DFT results

When Bi5InCd2 (Cm) is calculated with r2SCAN+rVV10, the volumetric mass density is 9.72 g cm⁻³, the energy relative to the most stable decomposition products is 105 meV per atom, the cohesive energy per atom is 2.16 eV atom⁻¹ and the electronic density of states at the Fermi level N(EF) is 0.40 per eV per atom. We ran Boltzmann equation in PET-OMat, on a structure that the potential relaxed and DFT didn't on Na2PbNiO4 (P4122) (temperature: 300) and found that its mean ratio of phonon linewidth to phonon frequency at 300 K from the Boltzmann equation with MLIP force constants is 2.70 %, its relative coherence contribution to the lattice thermal conductivity at 300 K (BTE, machine-learned potential) is 10.71 %, its Γ_4ph/Γ_total of heat-carrying modes (300 K, BTE, ML potential) is 4.4 % and its cutoff MFP giving half of the total lattice thermal conductivity at 300 K by the BTE with a machine-learned force field is 56.2 nm. When KPo4Te3 (P4/mmm) is calculated with r2SCAN+rVV10, the volumetric mass density is 7.34 g cm⁻³, the cohesive energy per atom is 2.47 eV atom⁻¹ and the electronic density of states at the Fermi level N(EF) is 0.462 per eV per atom. We ran DFT (r2SCAN) on ZnZr3 (Pm-3n) and found that its enthalpy of formation is -0.13 eV atom⁻¹. We ran r2SCAN+U on β-CrPO4 (Cmcm) and found that its G is 89 GPa and its E is 219 GPa. We ran DFT (r2SCAN) on Sc2Cu3TlS5 (Cmcm) and found that its mean atomic volume is 18.4 A^3/atom. When HgBa (Pm-3m) is calculated with r2SCAN+rVV10, the magnetic moment per atom is 0.00 μB/atom. We ran r2SCAN+rVV10 on the (0 2 1) facet of Ga2MgSiAs4 (P222_1) (remark: may be polar) and found that its γ_surf is 0.86 J m-2. We ran hybrid DFT (HSE06) on ordered GaSb0.75As0.25 (P-43m) (remark: with a gap too narrow to bar tunnelling) and found that its NMOS DIBL is 57 mV/V and its SS (nFET) is 69 mV per decade. When MgZr2N3 (Immm) is calculated with r2SCAN, from the optical spectrum, the plasma frequency of the Drude term is 5.07 eV. When the (1 0 0) facet of GaAgSi2As4 (I-4) is calculated with DFT (r2SCAN), the valence band maximum below the vacuum level is 4.86 eV. When Ag5NaSi3O9 (P2_1/c) (temperature: 300) is calculated with Boltzmann equation in r2SCAN, the mean fractional phonon linewidth ⟨Γ/ω⟩ at T = 300 K from r²SCAN is 7.7 % and the wave-like tunneling fraction of the lattice thermal conductivity at 300 K calculated with r2SCAN is 72 %. When V2SiO4 (Pmma) is calculated with Boltzmann equation in r2SCAN+U (remark: without scattering by spins), the ratio of κph along the most conductive direction to that along the least conductive (300 K, Boltzmann equation, r²SCAN+U) is 1.11, the r2SCAN+U BTE phonon thermal conductivity κph in the direction of poorest heat conduction at 300 K is 23.76 W/m-K and the average κ_lat (r2SCAN+U, 300 K) is 24.7 W/m-K. We ran hybrid DFT (HSE06) on Ir2Rh (Pnma) and found that its magnetic moment per atom is 0.00 μB/atom. When NbTi3N4 (I4/mmm) (spin-orbit: if heavy) is calculated with linear response in r2SCAN, the λep is 1.16. We ran optB86b-vdW on 1T-IrTe2 and found that its volumetric mass density is 10.10 g cm⁻³, its energy relative to the most stable decomposition products is 25 meV per atom and its electronic density of states at the Fermi level N(EF) is 0.61 per eV per atom. As measured, it has a density of 10.3 g/cm³ (X-ray density).